Simulation summary

crystal; case; functional; remark; binding energy (positive if bound) relative to a free F atom (Fermi level at the VBM of amorphous InGaZnO4) [eV]; binding energy (positive if bound) relative to a free F atom (Fermi level at mid-gap of amorphous InGaZnO4) [eV]; binding energy (positive if bound) relative to a free F atom (Fermi level at the CBM of amorphous InGaZnO4) [eV]
V_O with added F near the a-SiO2/a-InGaZnO4 interface; within non-crystalline SiO2, 0.3 Å from interface no. 1; r2SCAN; "one site in one model; a nearby site is lower; a lower state of another sort isn't counted; not checked against measurements"; 4.82; 5.57; 6.33